DFT results

With HSE06, we obtain for a neutral Mn vacancy in Mn2RuC6N6 [P-31m] (30-atom cell) (remark: doubtful) a computed maximum bandgap in the neighbourhood of the Fermi energy of 2.346 eV.
Calculations on triclinic Ta₂Pt₃S₂Se₈ [#2] with r2SCAN+D3(BJ) yield an a of 3.583 Å, a lattice constant b of 8.366 Å and a lattice parameter c of 11.26 Å.
Calculations on rhombohedral intermetallic Co₃Zn (101̄0) [#166] (d_slab = 6.5 Å) with HSE06 (remark: doubtful: it includes the strain energy of another functional's geometry) yield a specific surface energy of 1.7 J m⁻².
Calculations on a Na_Ta center in wolframite-type GaTaO₄ [#13] (substitution level 1/8) with r2SCAN yield a substitution energy E_sub of 13.3 eV.
With HSE06, we obtain for a Ca_Ir center in tetragonal intermetallic NbIr [#123] (substitution level 1/16) a substitution energy E_sub of 3.7 eV.
Calculations on a v_Cl⁰ center (site 1 of 2) in monoclinic RuCl₂Br [#9] (32-atom supercell, elemental reference states) with MACE-MPA-0 (machine-learned potential) (remark: doubtful: it includes the strain energy of another functional's geometry) yield an energy of formation of 2.2 eV.
With r2SCAN, we obtain for a v_H⁰ center in a sheet of YHBrI (supercell of 36 atoms) (remark: doubtful) an ionization potential (IP) of 4.2 eV.
With r2SCAN+D3(BJ)-ATM, we obtain for a Se_P center in tetragonal Ga₃Al₃N₄P₂ [#115] (substitution level 1/8) a substitution energy E_sub of 0.8 eV.
Calculations on a Cᵢ⁰ center in trigonal intermetallic Y₃Au₂Ag₃ [#157] (supercell of 24 atoms) with r2SCAN+SOC yield a DOS within ~0.4 eV of EF of 0.513 states/eV per atom.
Calculations on a Bi_Ga center in SC16 GaAs (substitution level 1/16) with PBEsol yield a computed electronic gap between occupied and empty levels of 0.000 eV.
With r2SCAN, we obtain for hexagonal intermetallic BaPtZn (112̄0) [#194] (d_slab = 4.4 Å) a specific surface energy of 0.6 J m⁻².
With PBEsol, we obtain for monoclinic intermetallic Fe₂Pt₂Pd₅ [#12] a DOS within ~0.2 eV of EF of 0.894 states/eV per atom, a spin polarization near EF of -18.43 %, an isotropic shear modulus μ (Hill approximation) of 74.66 GPa, a polycrystalline Young's modulus (Hill) of 200.7 GPa, a maximum local spin moment of 3.199 μ_B and a Poisson's ratio (Hill) of 0.344.